First-principles data

Crystal; Space group; Functional; Result
RhLa6O12; R-3, rhombohedral; r²SCAN; "oxygen 2p occupation number per atom 4.7; occupied O 2p band center relative to the valence band maximum -1.43 eV"
P-AuBr; -; r2SCAN+rVV10; bulk modulus B 21 GPa
RhNiRbCl6; P312, trigonal; r2SCAN+U+rVV10; "zz component of the Rb electric-field-gradient tensor in its principal axis system -4.84 ×10²¹ V/m²; quadrupole asymmetry parameter for rubidium 0.00; Rb quadrupolar coupling magnitude 15.6 MHz; highest nuclear quadrupole resonance frequency of rubidium 7.81 MHz; zz component of the Ni electric-field-gradient tensor in its principal axis system 0.55 ×10²¹ V/m²; quadrupole asymmetry parameter for nickel 0.00"
Al2Ir2NiVTi2; P-4m2, tetragonal; r²SCAN; "mean Ti Bader volume 9.2 Å^3; mean V Bader volume 11.9 Å^3; mean Ni Bader volume 14.3 Å^3; mean Ir Bader volume 27.4 Å^3; mean Al Bader volume 6.3 Å^3"
Ba2AcRhO6; C2/m; r²SCAN; "ρλ along the worst axis 165 ×10⁻¹⁶ Ω m²; spin polarization P of the electric current -100 %"
V2P4S13; P-1, triclinic; r2SCAN+rVV10; "elastic modulus c45 -1.0 GPa; elastic modulus c46 8.0 GPa; elastic modulus c56 -1.0 GPa"
Ca2Rh5AgB2; P4/mbm; r²SCAN; interband ε2 averaged over 800–2500 nm 28
Cu5Pd5Y2; Pmmm, orthorhombic; r²SCAN; V/N 16.1 Å3/atom
Ir2CoMn; I-4m2, tetragonal; r²SCAN; computed SOC-corrected band gap 0.00 eV
C4H18N2O9P2Zn; P-1; r2SCAN+rVV10; "B/G 2.70; longitudinal wave speed cL 4.62 km s⁻¹; transverse sound velocity 2.30 km s⁻¹; vm 2.58 km s⁻¹; Debye temperature 376 K; minimum lattice thermal conductivity κ_min 1.2 W/(m K)"
AgLa2; I4/mcm, tetragonal; r²SCAN; "mean net atomic charge of La from Bader analysis 0.54 e; mean net atomic charge of Ag from Bader analysis -1.08 e"
ordered NbSe1.5S0.5; P3m1, trigonal; r2SCAN+rVV10; bulk modulus B 47 GPa